DFT (r2SCAN) gives FeSn2Sb (I41/acd) a calculated density of 7.42 g/cc, an energy relative to competing phases of 184 meV atom⁻¹, a cohesive energy of 3.26 eV/atom and a N(E<sub>F</sub>) of 0.51 per eV per atom. r²SCAN+rVV10 gives BaCdInBi2 (I-4m2) a calculated density of 7.79 g/cc, an energy relative to competing phases of 108 meV atom⁻¹, a cohesive energy of 2.69 eV/atom and a N(E<sub>F</sub>) of 0.54 per eV per atom. DFT (r2SCAN) gives AuInO2 (R-3m) a calculated density of 9.68 g/cc, an energy relative to competing phases of 26 meV atom⁻¹ and a cohesive energy of 4.05 eV/atom. DFT (r2SCAN) predicts that monoclinic InNdSiO<sub>5</sub> (C2/c) (non-spin-polarized) has a calculated density of 5.64 g/cc. r²SCAN+rVV10 gives monoclinic GaGeO<sub>2</sub> (C2/m) (non-spin-polarized) a calculated density of 4.74 g/cc and a cohesive energy of 4.68 eV/atom. r²SCAN+rVV10 predicts that orthorhombic ZnBaSbTe<sub>4</sub> (Pnnm) has a calculated density of 5.31 g/cc, an energy relative to competing phases of 61 meV atom⁻¹ and a cohesive energy of 3.15 eV/atom. DFT (r2SCAN) predicts that tetragonal V<sub>2</sub>Ti<sub>4</sub>Sr<sub>5</sub>KN<sub>12</sub> (P4mm) has a calculated density of 4.54 g/cc, an energy relative to competing phases of 32 meV atom⁻¹, a cohesive energy of 5.40 eV/atom and a N(E<sub>F</sub>) of 0.07 per eV per atom. DFT (r2SCAN) predicts that orthorhombic CrVGe<sub>2</sub> (Cmmm) has a calculated density of 6.30 g/cc, an energy relative to competing phases of 85 meV atom⁻¹, a cohesive energy of 4.07 eV/atom and a N(E<sub>F</sub>) of 0.43 per eV per atom. r²SCAN+rVV10 predicts that MgGeBi2 (P4/nmm) has a calculated density of 8.06 g/cc, an energy relative to competing phases of 160 meV atom⁻¹, a cohesive energy of 2.71 eV/atom and a N(E<sub>F</sub>) of 0.39 per eV per atom. DFT (r2SCAN) gives cubic Cu<sub>3</sub>Si (Pm-3m) (non-spin-polarized) a calculated density of 7.81 g/cc, a cohesive energy of 4.13 eV/atom and a N(E<sub>F</sub>) of 0.269 per eV per atom. r²SCAN+rVV10 predicts that trigonal CrPdSe<sub>3</sub> (P-31m) has a calculated density of 6.59 g/cc, an energy relative to competing phases of 91 meV atom⁻¹, a cohesive energy of 3.76 eV/atom and a N(E<sub>F</sub>) of 0.52 per eV per atom. DFT (r2SCAN) gives trigonal NiCo<sub>2</sub>Fe (P-3m1) a calculated density of 8.66 g/cc, an energy relative to competing phases of 84 meV atom⁻¹, a cohesive energy of 4.73 eV/atom and a N(E<sub>F</sub>) of 0.82 per eV per atom. DFT (r2SCAN) gives TiGa3Si2 (Pmma) a calculated density of 5.07 g/cc, an energy relative to competing phases of 46 meV atom⁻¹, a cohesive energy of 3.98 eV/atom and a N(E<sub>F</sub>) of 0.27 per eV per atom. r²SCAN+rVV10 predicts that trigonal AlLi<sub>3</sub>H<sub>4</sub> (P-3m1) (non-spin-polarized) has a calculated density of 1.23 g/cc, a cohesive energy of 2.59 eV/atom and a N(E<sub>F</sub>) of 0.002 per eV per atom. DFT (r2SCAN) predicts that orthorhombic RhCo<sub>3</sub>Si<sub>2</sub> (Pmn2<sub>1</sub>) has a calculated density of 8.24 g/cc, an energy relative to competing phases of 58 meV atom⁻¹, a cohesive energy of 5.22 eV/atom and a N(E<sub>F</sub>) of 0.46 per eV per atom. r²SCAN+rVV10 gives monoclinic HfZn<sub>3</sub>S<sub>5</sub> (Pm) a calculated density of 4.81 g/cc, an energy relative to competing phases of 26 meV atom⁻¹ and a cohesive energy of 4.24 eV/atom. r²SCAN+rVV10 gives Ti2SiO6 (I-4) a calculated density of 3.19 g/cc, an energy relative to competing phases of 46 meV atom⁻¹ and a cohesive energy of 6.75 eV/atom. DFT (r2SCAN) predicts that NiAl2ZrN4 (Pmm2) has a calculated density of 4.53 g/cc, an energy relative to competing phases of 356 meV atom⁻¹, a cohesive energy of 5.57 eV/atom and a N(E<sub>F</sub>) of 0.23 per eV per atom. r²SCAN+U gives triclinic Ti<sub>2</sub>Fe<sub>3</sub>SiO<sub>10</sub> (P1) a calculated density of 3.89 g/cc and an energy relative to competing phases of 91 meV atom⁻¹. In experiments on Ag2SiO3 (orthorhombic, P212121), the density is 6070 kg/m³. r²SCAN+rVV10 gives orthorhombic Ag<sub>2</sub>SiO<sub>3</sub> (Cmc2<sub>1</sub>) a calculated density of 6.12 g/cc, an energy relative to competing phases of 40 meV atom⁻¹ and a cohesive energy of 4.85 eV/atom. DFT (r2SCAN) gives triclinic Pd<sub>13</sub>S<sub>2</sub> (P-1) a calculated density of 10.42 g/cc, an energy relative to competing phases of 41 meV atom⁻¹, a cohesive energy of 4.05 eV/atom and a N(E<sub>F</sub>) of 0.57 per eV per atom. DFT (r2SCAN) predicts that trigonal FeMn<sub>3</sub>Ge<sub>3</sub> (P-31m) has a calculated density of 7.05 g/cc, an energy relative to competing phases of 110 meV atom⁻¹, a cohesive energy of 3.76 eV/atom and a N(E<sub>F</sub>) of 0.50 per eV per atom. DFT (r2SCAN) gives CaIr5Si3 (Cmcm) a calculated density of 12.23 g/cc, an energy relative to competing phases of 192 meV atom⁻¹, a cohesive energy of 6.38 eV/atom and a N(E<sub>F</sub>) of 0.49 per eV per atom. DFT (r2SCAN) gives hexagonal Mg<sub>3</sub>GeO<sub>5</sub> (P6<sub>3</sub>/mmc) a calculated density of 4.10 g/cc, an energy relative to competing phases of 289 meV atom⁻¹ and a cohesive energy of 4.95 eV/atom.